HSE06+D3(BJ) predicts that Sc2SeO5 [Aem2] has an E$_{f}$ of -2.65 eV atom⁻¹.
BEEF-vdW predicts that Cs2MoCl4IBr [I4mm] (remark: doubtful: it includes the strain energy of another functional's geometry) has an E$_{f}$ of -1.47 eV atom⁻¹.
HSE06 predicts that Mg2Zn3Te2O3 [P1] has an E$_{f}$ of -1.30 eV atom⁻¹.
PBEsol gives tetragonal GeSb$_{2}$Se$_{4}$ [I$\bar{4}$m2] an E$_{f}$ of -0.18 eV atom⁻¹.
PBEsol predicts that tetragonal Pd$_{2}$Pt$_{2}$Ba$_{2}$Sb$_{3}$ [I$\bar{4}$m2] has an E$_{f}$ of -0.74 eV atom⁻¹.
r²SCAN predicts that orthorhombic PtRu$_{3}$ [Imm2] has an E$_{f}$ of 0.06 eV atom⁻¹.
WC predicts that PtAuPb2 [P-3m1] has an E$_{f}$ of -0.16 eV atom⁻¹.
WC predicts that Ca4PdSe6 [R-3c] (remark: doubtful: it includes the strain energy of another functional's geometry) has an E$_{f}$ of -1.47 eV atom⁻¹.
LDA predicts that tetragonal Sc$_{2}$BeSiN$_{4}$ [I$\bar{4}$2m] (remark: doubtful: it includes the strain energy of another functional's geometry) has an E$_{f}$ of -1.48 eV atom⁻¹.
TPSS predicts that tetragonal CrRuLaSi$_{2}$ [I$\bar{4}$m2] (remark: doubtful: it includes the strain energy of another functional's geometry) has an E$_{f}$ of -0.61 eV atom⁻¹.
PET-MAD-S 1.6 (machine-learned potential) predicts that SrCu5Te6 [C2/m] has an E$_{f}$ of -0.28 eV atom⁻¹.
PBEsol gives Hg2Zn2S3Te [Cm] an E$_{f}$ of -0.39 eV atom⁻¹.
HSE06 predicts that rhombohedral MgPb$_{4}$Se$_{3}$Te$_{2}$ [R$\bar{3}$m] has an E$_{f}$ of -0.66 eV atom⁻¹.
PBEsol predicts that Ba2LuInAu2Te6 [C2/m] has an E$_{f}$ of -0.93 eV atom⁻¹.
TM gives tetragonal SnIn$_{3}$Ag$_{12}$ [P4/mmm] an E$_{f}$ of -0.08 eV atom⁻¹.
LDA gives orthorhombic PbCu$_{2}$Se$_{2}$Te [Imm2] (remark: doubtful: it includes the strain energy of another functional's geometry) an E$_{f}$ of -0.12 eV atom⁻¹.